Within DFT (PBEsol), Ta3Ni2Si in Fd-3m (at 7.5 GPa) is found to have a lattice constant a of 10.95 Å, a density of 13.92 g/cm³, a mean distance to the nearest neighbour of 2.493 Å, a shortest distance from Ni to its first shell of neighbours of 2.365 Å, a longest distance from Ni to its first shell of neighbours of 2.700 Å and a change in volume of -3.097 %.